hexagonal ScInS<sub>2</sub> [No. 194] by PBEsol+D3(BJ)-ATM (remark: without LO-TO splitting) => top zone-centre optical mode 372 1/cm
NiMnCr4Se8 [F-43m] by MACE-MPA-0 (machine-learned potential) (remark: without LO-TO splitting) => top zone-centre optical mode 252 1/cm